Calculated properties

| compound | system | theory | remark | infrared intensity lost (per cell, as that of one line of the same height) [km/mol] |
|---|---|---|---|---|
| amorphous SiO2 with 4.1 OH/nm² | loss peak (mostly the O-H stretch of hydrogen-bonded OH bonded to Si) in the infrared difference spectrum (after less before, reacting groups only, field normal to the surface, 20 cm-1 line width) of the step O-H* + (O)2MoCl3* → (O)3MoCl2* + HCl (earlier: MoCl5 binds at O-H and loses Cl as HCl, then the grafted group loses Cl as HCl to another O-H), cell area 1.5 nm² | r2SCAN+rVV10 | not checked against measurements; one small patch, and a learned potential made the glass; noisy force constants; the product may have lower forms | 15 |